DFT results

Compound, Symmetry, Method, Result
Y3Pd2Zn, No. 123, r2SCAN, principal component of the electric field gradient at the palladium site -1.74 ×10²¹ V/m²; ηQ(Pd) 0.00; unsigned quadrupole coupling constant (QCC) of Pd 27.8 MHz; position of the highest-frequency peak in the palladium NQR spectrum 8.33 MHz; principal component of the electric field gradient at the zinc site 1.85 ×10²¹ V/m²; ηQ(Zn) 0.00
K2SnAs2S6, No. 147, r2SCAN+rVV10, principal component of the electric field gradient at the arsenic site -20.2 ×10²¹ V/m²; ηQ(As) 0.00; unsigned quadrupole coupling constant (QCC) of As 152 MHz; position of the highest-frequency peak in the arsenic NQR spectrum 75.8 MHz; principal component of the electric field gradient at the sulfur site 14.8 ×10²¹ V/m²; ηQ(S) 0.99
Tl2SeBr2Cl4, No. 139, r2SCAN+rVV10, principal component of the electric field gradient at the thallium site 3.08 ×10²¹ V/m²; ηQ(Tl) 0.00; principal component of the electric field gradient at the selenium site -7.30 ×10²¹ V/m²; ηQ(Se) 0.00; principal component of the electric field gradient at the bromine site 42.5 ×10²¹ V/m²; ηQ(Br) 0.00
LaTe2S, No. 63, r2SCAN+rVV10, principal component of the electric field gradient at the lanthanum site -3.54 ×10²¹ V/m²; ηQ(La) 0.05; unsigned quadrupole coupling constant (QCC) of La 17.6 MHz; position of the highest-frequency peak in the lanthanum NQR spectrum 3.77 MHz; principal component of the electric field gradient at the sulfur site -3.50 ×10²¹ V/m²; ηQ(S) 0.02
CaMgCu10, No. 47, r2SCAN, principal component of the electric field gradient at the calcium site 2.47 ×10²¹ V/m²; ηQ(Ca) 0.03; unsigned quadrupole coupling constant (QCC) of Ca 2.43 MHz; position of the highest-frequency peak in the calcium NQR spectrum 0.521 MHz; principal component of the electric field gradient at the magnesium site 1.69 ×10²¹ V/m²; ηQ(Mg) 0.02
CsTlZrCl6, No. 163, r2SCAN+rVV10, principal component of the electric field gradient at the cesium site 4.52 ×10²¹ V/m²; ηQ(Cs) 0.00; unsigned quadrupole coupling constant (QCC) of Cs 0.375 MHz; position of the highest-frequency peak in the cesium NQR spectrum 0.080 MHz; principal component of the electric field gradient at the thallium site 6.18 ×10²¹ V/m²; ηQ(Tl) 0.00
LuCuSn, No. 186, r2SCAN, principal component of the electric field gradient at the lutetium site -3.79 ×10²¹ V/m²; ηQ(Lu) 0.00; unsigned quadrupole coupling constant (QCC) of Lu 320 MHz; position of the highest-frequency peak in the lutetium NQR spectrum 68.5 MHz; principal component of the electric field gradient at the copper site -0.28 ×10²¹ V/m²; ηQ(Cu) 0.00
Rb3AgBe2F8, No. 164, r2SCAN, principal component of the electric field gradient at the silver site -2.48 ×10²¹ V/m²; ηQ(Ag) 0.00; principal component of the electric field gradient at the beryllium site -0.25 ×10²¹ V/m²; ηQ(Be) 0.00; unsigned quadrupole coupling constant (QCC) of Be 0.314 MHz; position of the highest-frequency peak in the beryllium NQR spectrum 0.157 MHz